compound	space group	system	functional	result
Gd₂I₂Sn	P3̄m1	Mössbauer hyperfine parameters of 155Gd	r²SCAN+rVV10	δ(Gd) relative to the SmPd₃ source 0.56 mm/s; quadrupole coupling eQV_zz at the Gd site 0.25 mm/s; EFG tensor eigenvalue Vzz for Gd 0.56 ×10²¹ V/m²; EFG asymmetry parameter η at the Gd site 0.00
RbKMgCl4	I4mm	-	r²SCAN+rVV10	electron effective mass in the ab plane 0.41 m0; electron effective mass me* along the c direction 0.45 m0
CsRbTl2Cl4	P2/m	-	r²SCAN+rVV10	electron band mass 0.52 m0
NiAl2O4	P4122	-	r²SCAN+U	Pugh's ratio B/G 1.89; vl 9.27 km s⁻¹; shear sound velocity 5.17 km s⁻¹; average speed of sound 5.75 km s⁻¹; θD 815 K; minimum lattice thermal conductivity κ_min 2.5 W/m-K
BaPd₂S₄Sn	C2	-	r2SCAN meta-GGA	electron effective mass along the b axis 0.62 m0; mn* at 13° to the bc-plane normal 0.75 m0; me* (13° from [001]) 0.77 m0
CaY2Se4	Imma	-	r²SCAN+rVV10 shifted to the HSE06 gap	na(589 nm) 2.63; n (E ∥ b, λ = 589 nm) 2.59; refractive index nc at 589 nm 2.68
Cu₄Rh₂Sr	I4/mmm	-	r2SCAN meta-GGA	ε2^inter(0.5 eV) 68; ε2^inter(0.75 eV) 44; ε2^inter(1 eV) 34; ε2^inter(1.25 eV) 24; ε2^inter(1.5 eV) 23; ε2^inter(2 eV) 18
S₄ThU₃	Cmmm	-	r2SCAN meta-GGA	net spin moment 0.34 μB per atom
ScZr3Sb2	I4mm	-	r2SCAN meta-GGA	3d-projected local density of states at the Fermi level per eV per scandium atom 0.77; 4d-projected local density of states at the Fermi level per eV per zirconium atom 1.22; 5s-projected local density of states at the Fermi level per eV per antimony atom 0.012; 5p-projected local density of states at the Fermi level per eV per antimony atom 0.10
MgPY₂	R3̄m	-	r²SCAN+rVV10	average atomic basin volume of yttrium from Bader analysis 19.6 Å³; average atomic basin volume of magnesium from Bader analysis 39.6 Å³; average atomic basin volume of phosphorus from Bader analysis 29.9 Å³
stibioclaudetite (AsO₃Sb)	P2₁/c	-	r²SCAN+rVV10	As 4p orbital occupancy per atom 1.7; mean energy of the filled arsenic 4p states measured from the valence band edge -3.68 eV; O 2p orbital occupancy per atom 5.0; mean energy of the filled oxygen 2p states measured from the valence band edge -3.13 eV
Au₂Zn₇	P3̄m1	-	r2SCAN meta-GGA	optical absorption per unit volume of a small spherical particle in water between 400 and 700 nm 8.7 μm²/μm³; optical absorption per unit volume of a small spherical particle in water between 700 and 1350 nm 2.6 μm²/μm³
Ag₆CaSr₅	Immm	-	r2SCAN meta-GGA	ε2^inter(0.5 eV) 10; ε2^inter(0.75 eV) 3.5; ε2^inter(1 eV) 3.0; ε2^inter(1.25 eV) 3.0; ε2^inter(1.5 eV) 3.9; ε2^inter(2 eV) 8.3
Al₂BaZn₂	I4/mmm	-	r2SCAN meta-GGA	5d-projected local density of states at the Fermi level per eV per barium atom 0.61; 3d-projected local density of states at the Fermi level per eV per zinc atom 0.011; 3p-projected local density of states at the Fermi level per eV per aluminum atom 0.41
Fe₅Pt₄	I4/mmm	-	r2SCAN meta-GGA	net spin moment 1.87 μB per atom
Au₂In₃Mg₃	P6̄2m	-	r2SCAN meta-GGA	ρλ product along the least favorable axis 12.3 ×10⁻¹⁶ Ω m²